beta-Ga2O3 [C2/m], Ge on Ga's site next to In on Ga's site, charge +1, on the Ga site with 4 O at 1.84 to 1.87 Å and the Ga site with 6 O at 1.94 to 2.07 Å | r2SCAN (remark: such values missed their lab check) | initial-state ΔEB(O 1s) w.r.t. perfect crystal (one atom at r = 3.0 Å from defect center, higher-valued of 2 site types at this r): 0.84 eV | O 1s binding energy shift relative to defect-free bulk in the initial-state approximation (single atom 3.2 Å from the defect centre): 0.21 eV | O 1s binding energy shift relative to defect-free bulk in the initial-state approximation (single atom 3.3 Å from the defect centre): 0.27 eV | O 1s binding energy shift relative to defect-free bulk in the initial-state approximation (single atom 3.7 Å from the defect centre): 0.20 eV
ordered Hf₀.₅Zr₀.₅O₂ [Pc], pair made of F incorporated on the O sublattice and La incorporated on the Hf sublattice (F_O–La_Hf), polar orthorhombic polymorph, (001) planes occupied alternately by hafnium and zirconium, defect of net charge -2 at the oxygen position 2.04 to 2.16 Å from 2 Zr and 2.13 Å from 1 Hf | r2SCAN (remark: such values missed their lab check) | O 1s binding energy shift relative to defect-free bulk in the initial-state approximation (single atom 2.2 Å from the defect centre): -0.37 eV | O 1s binding energy shift relative to defect-free bulk in the initial-state approximation (single atom 2.3 Å from the defect centre): -0.19 eV | O 1s binding energy shift relative to defect-free bulk in the initial-state approximation (single atom 2.4 Å from the defect centre): -0.58 eV | O 1s binding energy shift relative to defect-free bulk in the initial-state approximation (single atom 2.6 Å from the defect centre): -0.49 eV | O 1s binding energy shift relative to defect-free bulk in the initial-state approximation (single atom 2.8 Å from the defect centre): -0.54 eV | O 1s binding energy shift relative to defect-free bulk in the initial-state approximation (single atom 3.2 Å from the defect centre): -0.11 eV